Ga2AlN3 in P3m1; r2SCAN; hole conductivity effective mass (directional harmonic mean): 0.484 mₑ
LaYO3 in C2/m, No. 12, -2% biaxial strain in the (001) plane; PW91; hole conductivity effective mass (directional harmonic mean): 1.868 mₑ
TiRuO3 in R3c, at 7.5 GPa; GLLB-SC; hole conductivity effective mass (directional harmonic mean): 1.196 mₑ
PbSnO2 in Cmc21, No. 36, at 3 GPa; r2SCAN+rVV10; hole conductivity effective mass (directional harmonic mean): 1.121 mₑ
PbHfO2S in P4/mmm, No. 123, at 12 GPa; optB86b-vdW (remark: doubtful); hole conductivity effective mass (directional harmonic mean): 0.180 mₑ
Th2CeO6 in Immm, No. 71, -0.8% uniaxial strain along [001]; PBEsol (remark: doubtful); hole conductivity effective mass (directional harmonic mean): 1.204 mₑ
Hf3S4Se2, nanosheet, +1% uniaxial strain in its plane, at right angles to a shortest lattice vector; LDA; hole conductivity effective mass (directional harmonic mean): 0.204 mₑ
InP, -1% uniaxial strain along [111]; PBEsol; hole conductivity effective mass (directional harmonic mean): 0.117 mₑ; elastic strain energy: 0.865 meV atom⁻¹; uniaxial stress (tension positive): -1.070 GPa; vs observed: unstrained InP (F-43m): hole mass 0.4 m_e (298 K)
YScInN3 in P3m1, No. 156; r2SCAN (remark: doubtful); hole conductivity effective mass (directional harmonic mean): 0.432 mₑ
KScZr2O6 in Amm2, No. 38; r2SCAN; hole conductivity effective mass (directional harmonic mean): 1.833 mₑ
CdZn4SSe4 in Imm2, +1.2% shear strain between [001] and [100]; PBE; hole conductivity effective mass (directional harmonic mean): 0.254 mₑ
ordered GaTe0.25Se0.375S0.375 in P3m1, No. 156; PBE+D3(BJ); hole conductivity effective mass (directional harmonic mean): 0.259 mₑ
BaSc2HfO6 in P4/mmm, No. 123; PBEsol (remark: doubtful); hole conductivity effective mass (directional harmonic mean): 0.984 mₑ
ordered Ge1.5Si1.5N4 in Pm, No. 6, +1.5% uniaxial strain along [100], other dimensions held; PBEsol (remark: doubtful); hole conductivity effective mass (directional harmonic mean): 1.465 mₑ; elastic strain energy: 2.598 meV atom⁻¹
SnGeSeTe in P4mm; r2SCAN (remark: doubtful: the gap is so narrow that the bands may be inverted); hole conductivity effective mass (directional harmonic mean): 0.148 mₑ
ordered Ga1.5Al0.5O3 in R3, No. 146, +0.8% biaxial strain in the (0001) plane; r2SCAN; hole conductivity effective mass (directional harmonic mean): 1.606 mₑ; elastic strain energy: 2.122 meV atom⁻¹; average in-plane stress (tensile positive): 4.298 GPa